DFT results

The reaction Ge-Se + HBr → Ge-Br + H-Se of one molecule with one Ge-Se bond in amorphous GeSe2 network (at one 2.51 Å bond picked as typical, with the attacked Ge bonded to 3 Se and 1 Ge, and the leaving Se to 3 Ge at angles of 105° and 111° to the bond, in the product) was studied in r2SCAN+rVV10 (remark: a learned potential made the glass), where its d(Ge–Se) between the attacked and leaving atoms equals 3.74 Å, its Ge(attacked)–Br(molecule) distance equals 2.41 Å, its d(Br_molecule–H_transferred) equals 2.30 Å and its distance between the leaving Se and the transferred H equals 1.49 Å.